Computed values

| Formula | Case | Theory | Remark | Result |
|---|---|---|---|---|
| underdense amorphous InGaZnO4 of density 5.53 g/cm³ | In atom (bonded to 5 O; to 6 O without the defect; 3.86 Å from the defect) at interstitial H (charge -1; as a hydroxyl; nearest metals Ga at 2.3 Å, Ga at 2.4 Å, Ga at 3.0 Å, Ga at 3.0 Å and Ga at 3.1 Å) | r2SCAN meta-GGA | not checked against measurements; a learned potential made the glass; metals trap two of the electrons, and in HSE06 such forms are almost never as stable as charge +1; includes a lasting rearrangement of the glass; without the cell's charged background, about 0.2 eV higher per unit of positive charge; with the core hole its sign may differ | ΔEB(In 1s, initial state) with respect to the pristine-film In average 0.53 eV; In 1s BE shift (initial state only, same atom, defective minus pristine) 0.39 eV |
| amorphous In-Ga oxide (In:Ga = 3:1) | In atom (bonded to 5 O; 2.80 Å from the defect) at an O vacancy (charge +2; the missing O was bonded to 2 In and 1 Ga; nearest metals In at 2.1 Å, Ga at 2.4 Å, In at 2.8 Å, In at 3.1 Å and In at 3.5 Å) | r2SCAN meta-GGA | not checked against measurements; a learned potential made the glass; includes a lasting rearrangement of the glass; without the cell's charged background, about 0.2 eV higher per unit of positive charge; with the core hole its sign may differ | ΔEB(In 1s, initial state) with respect to the pristine-film In average 0.23 eV; In 1s BE shift (initial state only, same atom, defective minus pristine) 0.08 eV |
| amorphous In-Zn mixed oxide with a molar In-to-Zn ratio of 1:1 | In atom (neighbours O at 2.05, 2.06, 2.09, 2.22 and 2.36 Å; nearest metal Zn at 3.21 Å), pristine, quenched model 4 | r2SCAN meta-GGA | not checked against measurements; a learned potential made the glass | ΔEB(In 1s, initial state) with respect to the pristine-film In average 0.30 eV |
| amorphous phase of In-Ga-Zn-O with 3:1:2 cation stoichiometry | In atom (bonded to 5 O and 1 H; to 6 O without the defect; 2.02 Å from the defect) at an O vacancy holding one H (charge +1; as H on metal; the missing O was bonded to 3 In; nearest metals In at 2.0 Å, In at 2.0 Å, In at 2.2 Å, Ga at 3.5 Å and Zn at 3.7 Å) | r2SCAN meta-GGA | not checked against measurements; a learned potential made the glass; without the cell's charged background, about 0.2 eV higher per unit of positive charge; with the core hole its sign may differ | ΔEB(In 1s, initial state) with respect to the pristine-film In average 0.52 eV; In 1s BE shift (initial state only, same atom, defective minus pristine) 0.74 eV |
| amorphous In-Zn mixed oxide with a molar In-to-Zn ratio of 1:5 | In atom (bonded to 5 O and 1 H; to 5 O without the defect; 2.07 Å from the defect) at interstitial H (charge -1; as H on metal; nearest metals Zn at 1.6 Å, In at 2.1 Å, Zn at 2.6 Å, Zn at 3.2 Å and Zn at 3.2 Å) | r2SCAN meta-GGA | not checked against measurements; a learned potential made the glass; usually not the lowest form at this charge; without the cell's charged background, about 0.2 eV higher per unit of positive charge; with the core hole its sign may differ | ΔEB(In 1s, initial state) with respect to the pristine-film In average 0.10 eV; In 1s BE shift (initial state only, same atom, defective minus pristine) -0.12 eV |
| amorphous phase of In-Ga-Zn-O with 2:1:1 cation stoichiometry | In atom (bonded to 5 O; 3.80 Å from the defect) at interstitial H (charge +1; as a hydroxyl; nearest metals In at 2.6 Å, In at 2.8 Å, Ga at 2.8 Å, In at 2.9 Å and Ga at 3.1 Å) | r2SCAN meta-GGA | not checked against measurements; a learned potential made the glass; without the cell's charged background, about 0.2 eV higher per unit of positive charge; with the core hole its sign may differ | ΔEB(In 1s, initial state) with respect to the pristine-film In average 0.14 eV; In 1s BE shift (initial state only, same atom, defective minus pristine) 0.14 eV |
| amorphous phase of In-Ga-Zn-O with 4:2:3 cation stoichiometry | In atom (bonded to 6 O; 2.85 Å from the defect) at interstitial H (charge +1; as a hydroxyl; nearest metals Zn at 2.3 Å, Zn at 2.4 Å, In at 2.7 Å, In at 2.8 Å and Ga at 2.9 Å) | r2SCAN meta-GGA | not checked against measurements; a learned potential made the glass; the structure isn't a minimum in HSE06; includes a lasting rearrangement of the glass; without the cell's charged background, about 0.2 eV higher per unit of positive charge; with the core hole its sign may differ | ΔEB(In 1s, initial state) with respect to the pristine-film In average 0.07 eV; In 1s BE shift (initial state only, same atom, defective minus pristine) 0.19 eV |
| In2O3 (amorphous) | In atom (bonded to 6 O; 3.43 Å from the defect) at interstitial H (charge -1; as H on metal; nearest metals In at 2.0 Å, In at 2.0 Å, In at 2.6 Å, In at 2.8 Å and In at 3.4 Å) | r2SCAN meta-GGA | not checked against measurements; a learned potential made the glass; usually not the lowest form at this charge; without the cell's charged background, about 0.2 eV higher per unit of positive charge; with the core hole its sign may differ | ΔEB(In 1s, initial state) with respect to the pristine-film In average 0.14 eV; In 1s BE shift (initial state only, same atom, defective minus pristine) -0.02 eV |
| amorphous phase of In-Ga-Zn-O with 10:1:1 cation stoichiometry | In atom (bonded to 6 O and 1 H; to 6 O without the defect; 2.05 Å from the defect) at an O vacancy holding one H (charge +1; as H on metal; the missing O was bonded to 4 In; nearest metals In at 2.1 Å, In at 2.2 Å, In at 2.3 Å, In at 2.6 Å and In at 3.5 Å) | r2SCAN meta-GGA | not checked against measurements; a learned potential made the glass; without the cell's charged background, about 0.2 eV higher per unit of positive charge; with the core hole its sign may differ | ΔEB(In 1s, initial state) with respect to the pristine-film In average 0.03 eV; In 1s BE shift (initial state only, same atom, defective minus pristine) 0.16 eV |
| amorphous phase of In-Ga-Zn-O with 3:1:1 cation stoichiometry | In atom (bonded to 6 O; 3.43 Å from the defect) at an O vacancy (charge +2; the missing O was bonded to 3 In; nearest metals In at 2.2 Å, In at 2.2 Å, In at 2.7 Å, In at 3.4 Å and In at 3.6 Å) | r2SCAN meta-GGA | not checked against measurements; a learned potential made the glass; includes a lasting rearrangement of the glass; without the cell's charged background, about 0.2 eV higher per unit of positive charge; with the core hole its sign may differ | ΔEB(In 1s, initial state) with respect to the pristine-film In average 0.29 eV; In 1s BE shift (initial state only, same atom, defective minus pristine) 0.20 eV |
| amorphous phase of In-Ga-Zn-O with 1:1:4 cation stoichiometry | In atom (bonded to 5 O; 3.86 Å from the defect) at interstitial H (charge +1; as a hydroxyl; nearest metals Zn at 2.3 Å, Ga at 2.5 Å, Zn at 2.5 Å, In at 2.6 Å and Zn at 2.9 Å) | r2SCAN meta-GGA | not checked against measurements; a learned potential made the glass; includes a lasting rearrangement of the glass; without the cell's charged background, about 0.2 eV higher per unit of positive charge; with the core hole its sign may differ | ΔEB(In 1s, initial state) with respect to the pristine-film In average 0.36 eV; In 1s BE shift (initial state only, same atom, defective minus pristine) 0.09 eV |
| amorphous phase of In-Ga-Zn-O with 5:1:6 cation stoichiometry | In atom (bonded to 6 O; to 5 O without the defect; 2.93 Å from the defect) at an O vacancy (charge 0; the missing O was bonded to 3 In and 1 Zn; nearest metals In at 1.5 Å, Zn at 1.8 Å, In at 2.3 Å, In at 2.9 Å and Zn at 3.3 Å) | r2SCAN meta-GGA | not checked against measurements; a learned potential made the glass; with the core hole its sign may differ | ΔEB(In 1s, initial state) with respect to the pristine-film In average 0.18 eV; In 1s BE shift (initial state only, same atom, defective minus pristine) 0.16 eV |